The (110) surface of PbSnTe2 (P4/mmm) (9.5 Å film) was studied in HSE, where its electron affinity (EA) equals 3.7 eV.

The (001) facet of ordered Hf0.5Ti0.5O2 (P2_1) (10.2 Å film) was studied in GGA-PBE, where its electron affinity (EA) equals 1.1 eV.

The (100) facet of O4SiTi (Cmmm) (9.4 Å film) was studied in GGA-PBE, where its electron affinity (EA) equals 6.7 eV.

The (001) facet of IrSi (P2_13) (4.7 Å film) was studied in GGA-PBEsol, where its electron affinity (EA) equals 4.8 eV.

The (10-10) facet of Cd3MgO6Zn2 (P31m) (10.1 Å film) was studied in r²SCAN+D4, where its electron affinity (EA) equals 4.6 eV.

The (11-20) facet of Al2NP (P3m1) (5.2 Å film) was studied in GGA-PBE, where its electron affinity (EA) equals 4.0 eV.

Within PBEsol+D3(BJ), the (100) surface of HInO2 (Pmn21) (9.9 Å film) is found to have an electron affinity (EA) of 4.9 eV.

A 2D sheet of ordered Mo0.5W0.5S2 (C2/m) (1 layer) was studied in HSE, where its electron affinity (EA) equals 3.9 eV.

Within HSE06@PBE, the (001) surface of Na3PS4 (I-43m) (17.3 Å film) is found to have an electron affinity (EA) of 3.0 eV.

Within PBE+D3, a 2D sheet of BiBr6In (under +2.4% of biaxial strain in its plane) is found to have an electron affinity (EA) of 4.4 eV.

Within PBE+D3(BJ), a 2D sheet of Bi2S3 (R-3m) (2 layers) is found to have an electron affinity (EA) of 5.3 eV.

A 2D sheet of InTe (P6_3/mmc) (1 layer) was studied in PBE+D3, where its electron affinity (EA) equals 4.0 eV.